DFT results

| Compound | Symmetry | Case | Theory | Remark | Result |
|---|---|---|---|---|---|
| PbSn4Se5 | No. 166 | - | PET-OMat-S (machine-learned potential) | - | bulk modulus 47 GPa |
| Ti2Au3Ag | No. 99 | - | PET-OMat-S (machine-learned potential) | - | elastic constant C44 64.58 GPa; Poisson's ratio (Hill average) 0.386 |
| Y2AuCu | No. 123 | - | hybrid DFT (HSE06) | without LO-TO splitting | top optical phonon 157 cm-1 |
| CrCu5 | Cmmm | - | hybrid DFT (HSE06) | not the ground state | density of states within about 0.2 eV of the Fermi level 0.250 states/eV per atom; spin polarisation near the Fermi level -17.41 %; largest spin moment on one atom 3.917 μB |
| Ba3Ca | No. 225 | - | rMS-RPBEl | - | energy of formation 0.03 eV/atom |
| Cs2CdO2 | No. 139 | in the Rb2CdO2 lattice | hybrid DFT (HSE06) | - | calculated band gap 2.99 eV |
| CdHg3Zn4S8 | No. 156 | - | Stillinger-Weber (force field) | - | volume 22.3 Å³/atom |
| In3AlN3As | No. 6 | - | hybrid DFT (HSE06) | - | energy of formation -0.06 eV/atom |
| SrCaPd2Si2 | No. 99 | - | DFT (r2SCAN) | - | density of states within about 0.2 eV of the Fermi level 0.585 states/eV per atom; Drude plasma energy (mean over directions) 4.314 eV; Drude plasma energy (in the basal plane) 4.974 eV; Drude plasma energy (along c) 2.518 eV; resistivity times mean free path, ρλ (mean over directions) 13.58 10⁻¹⁶ Ω m²; resistivity times mean free path, ρλ (in the basal plane) 10.29 10⁻¹⁶ Ω m² |
| InGeSb | No. 166 | - | PET-OMAD-S (machine-learned potential) | metallic, and in good metals electrons carry most of the heat; the lattice part leaves out scattering by electrons, so may be too high | lowest optical phonon at the zone centre (negative if imaginary) 30.55 cm⁻¹; mean lattice thermal conductivity at 300 K 5.311 W/(m K); lattice thermal conductivity across the c axis at 300 K 5.307 W/(m K); lattice thermal conductivity along the c axis at 300 K 5.319 W/(m K); mean lattice thermal conductivity at 300 K with a single isotope of each element 5.360 W/(m K) |
| PtPdNi4 | No. 216 | - | DFT-PBEsol | - | bulk modulus 229 GPa |
| Cd2Sn3O8 | No. 12 | - | DFT (r2SCAN) | - | lowest optical phonon at the zone centre (negative if imaginary) 95.11 cm⁻¹; mean electronic relative permittivity 3.967; long-wavelength refractive index (mean over directions) 1.992 |
| LiRh2In | No. 225 | - | DFT (r2SCAN) | - | lattice constant a 6.180 Å; density 9.217 g/cm³; mean distance to the nearest neighbour 2.676 Å |
| Ca6Mg2C | No. 225 | - | SOGGA | - | volume 31.2 Å³/atom |
| In3B2As5 | No. 119 | - | BLYP | - | volume 23.9 Å³/atom |
| HfSnO4 | No. 119 | (110) biaxial strain, ε = +1.6% | DFT-PBEsol | - | lowest optical phonon at the zone centre (negative if imaginary) 122.4 cm⁻¹; mean lattice thermal conductivity at 300 K 18.01 W/(m K); lattice thermal conductivity across the c axis at 300 K 21.89 W/(m K); lattice thermal conductivity along the c axis at 300 K 10.26 W/(m K); mean lattice thermal conductivity at 300 K with a single isotope of each element 18.22 W/(m K) |
| BaSr5S2Se4 | Cm | - | hybrid DFT (HSE06) | - | calculated band gap 3.06 eV |
| YZn6Sb | No. 123 | - | DFT (r2SCAN) | - | density of states within about 0.2 eV of the Fermi level 0.435 states/eV per atom |
| Cd3Mg3S2Se4 | No. 164 | - | DFT-PBEsol | - | hole mass (harmonic mean over directions) 0.498 m_e; shear modulus (Hill average) 39.65 GPa; Young's modulus (Hill average) 100.4 GPa; elastic constant C11 123.8 GPa; elastic constant C12 43.92 GPa |
| Rb3TaSeTe3 | No. 160 | - | DFT-PBEsol | - | volume 40.1 Å³/atom |
| Pt4SeS3 | No. 121 | - | DFT (r2SCAN) | - | energy of formation -0.49 eV/atom |
| Al4TiGeO10 | No. 38 | - | DFT (LDA) | - | mean electron mass 3.99 m_e |
| K2CdGeS4 | I-4 | - | MACE-MPA-0 (machine-learned potential) | - | energy of formation -0.85 eV/atom |
| BaAl2Sn3 | P6/mmm | - | HISS+SOC | doubtful: the k-mesh, or the interpolation on it, may be too coarse | density of states within about 0.2 eV of the Fermi level 0.406 states/eV per atom |